Crystal	Space group	System	Functional	Remark	Result
Ta2VO6	P-31m	neutral H interstitial defect, 27-atom supercell	r2SCAN meta-GGA	-	calculated largest spacing between adjacent energy levels near the Fermi level 0.519 eV; calculated occupied-unoccupied gap 0.519 eV
Ba2CN2I2	C2/m	neutral I-on-C antisite, 28-atom cell	DD-r2SCANH	doubtful	calculated largest spacing between adjacent energy levels near the Fermi level 3.004 eV